Computed values

Formula & Symmetry & System & Theory & Remark & Result \\
\hline
Co & P63/mmc & C trapped at a vacancy, FM, C coordinated by 5 Co & RPBE & rough, from a coarse k-mesh & defect relaxation volume 1.2 Å^3 \\
Si-for-Se substitution in a freestanding 1T-phase HfSe2 monolayer & - & - & HSE06 hybrid DFT & such sites, shapes and spins missed their lab check & μ_spin, net, at charge +2 0.0 μB; Si–Se bond length to the nearest neighbor (q = +2) 2.43 Å; net Bader charge of Si in the +2 charge state 0.12 e; μ_spin, net, at charge +1 1 μB; Si–Se bond length to the nearest neighbor (q = +1) 2.51 Å; net Bader charge of Si in the +1 charge state -0.36 e \\
alpha-quartz GeO2 & P3121 & Al on Ge's site next to F on O's site, charge -1, spin 1/2, about C1 symmetry, nucleus: O with 2 Ge at 1.72 to 1.79 Å, 1.79 Å from the atom with the most spin & PBEsol on HSE06 geometries & this charge is never the stable one & a_iso(¹⁷O) -95.1 MHz; anisotropic ¹⁷O hyperfine coupling constant b (A∥ = a + 2b) -9.32 MHz; ¹⁷O quadrupolar coupling constant CQ -7.76 MHz; atomic spin population (Voronoi partitioning) 0.067 electrons \\
gas-phase reaction Ir(Me-amd)(CO)2 + O → Ir(CH3NC(CH3)NCH2)(CO)2 + OH & - & Me-amd: N,N'-dimethylacetamidinate & PBE0-D3(BJ)//ωB97X-D3(BJ) & the same calculation in ωB97M-V missed its lab check on transition metals' reaction enthalpies & H(products) − H(reactants) at 298 K -69.4 kJ mol⁻¹ \\